## Co₃K₂Rb₂O₅ (P1̄, No. 2)
PBE+U results
maximum local spin moment: 2.610 Bohr magnetons

## calcite-type MnCO₃
DFT (PBEsol) results
maximum local spin moment: 4.504 Bohr magnetons
measured: ordered moment = 5 μB (calcite, for Mn)

## Li2TiMn3O8 (Cmc21)
r2SCAN meta-GGA results
maximum local spin moment: 3.690 Bohr magnetons

## MnCl₂ (C2/m, No. 12), +4.5% shear, axes [010] and [100]
DFT-LDA results
maximum local spin moment: 4.258 Bohr magnetons
E_strain: 2.847 meV atom⁻¹
τ_shear: 0.989 GPa

## Mn₂Li₇KO₆ (C2/m, No. 12)
PBE+U results
maximum local spin moment: 4.450 Bohr magnetons

## FeLiK₂O₃ (Cmme, No. 67)
PBE+U results
maximum local spin moment: 4.090 Bohr magnetons

## Fe₂BiTiO₆ (R3, No. 146), 1.5 GPa
HSE06 hybrid DFT results
remark: not the ground state
maximum local spin moment: 3.963 Bohr magnetons

## Mn₂BiK₃O₆ (Fddd, No. 70)
PBE+U results
maximum local spin moment: 4.610 Bohr magnetons